Calculations on Ru(PhEt)(chd) adsorbed on Ru(0001) precovered with 0.6 PhEt per nm² (1.59 nm² cell, PhEt: ethylbenzene, chd: 1,3-cyclohexadiene) with optB88-vdW//rev-vdW-DF2 (remark: the same calculation in rev-vdW-DF2 missed its lab check on clean surfaces) yield an E_ad (negative = bound) of -1.62 eV and a change in adsorption energy relative to the clean surface (positive = weaker binding) of 0.23 eV.

Calculations on Hf(NEtMe)4 adsorbed on a free monolayer of MoS2, with one top S in 16 missing (intact molecule, surface coverage 0.72 nm^-2) with r2SCAN+rVV10 (remark: not checked against measurements; the gap nearly closes, so it's sensitive to the cell and method) yield an energy of adsorption, negative when adsorption is favorable of -0.97 eV.

Calculations on BuSH adsorbed on β-Si3N4(0001) with 6.0 F and 6.0 NH per nm² (intact molecule, surface coverage 0.67 nm^-2) with HSE06-D3//r2SCAN+rVV10 (remark: not checked against measurements) yield an energy of adsorption, negative when adsorption is favorable of -0.59 eV.

With r2SCAN+rVV10, we obtain for atomic O adsorbed on 4H-SiC(0001), with one H on each top Si atom (surface coverage 1.02 /nm²) (remark: not checked against measurements; at best metastable, as a reacted form is lower in r2SCAN+rVV10; a bond of the surface opens) an energy of adsorption, negative when adsorption is favorable of -3.29 eV and an adsorption energy E_ads, with ½ E(O2) as the adsorbate reference of -0.46 eV.